With QSGW, we obtain for trigonal CsNaPH (P3m1, #156) a calculated bandgap energy of 2.94 eV.
With GW (G₀W₀@HSE06), we obtain for NiC2N2SeS (Cm) a calculated bandgap energy of 3.86 eV.
With HSEsol, we obtain for tetragonal silicon(IV) sulfide (-4.5% uniaxial strain along [001], other dimensions held) a calculated bandgap energy of 3.98 eV.
Calculations on tetragonal Ga3PSb2 (I-4m2, #119) with DFT (PBEsol) (remark: doubtful: the gap is so narrow that the bands may be crossed or inverted) yield a calculated bandgap energy of 0.07 eV.
With GW (G₀W₀@r2SCAN), we obtain for Al4CO4 (Cmc21) a calculated bandgap energy of 6.07 eV.
With BEEF-vdW, we obtain for MnRh2Ga (Fm-3m) (-1.5% uniaxial strain along [001]) a calculated bandgap energy of 0.00 eV.
With HISS, we obtain for BaSe2S (P-421m) (-3% uniaxial strain along [100], other dimensions held) a calculated bandgap energy of 2.30 eV.
With DFT (r2SCAN), we obtain for tetragonal Cs2InBr5 (P4/mmm, #123) a calculated bandgap energy of 2.31 eV.
With SCAN+rVV10, we obtain for cubic Be4TeO3 (P-43m, #215) a calculated bandgap energy of 0.00 eV.
Calculations on orthorhombic TiGaSi (Cmcm, #63) (at 6 GPa) with HISS yield a calculated bandgap energy of 0.00 eV.
With hybrid DFT (HSE06), we obtain for cubic NbRh (Pm-3m, #221) (on the lattice of MnRh) a calculated bandgap energy of 0.00 eV. As measured, unstrained NbRh (phase not stated) has a band gap of 0 eV (a metal, no gap).
Calculations on orthorhombic Pb3S2Se (Immm, #71) with hybrid DFT (HSE06) yield a calculated bandgap energy of 0.85 eV.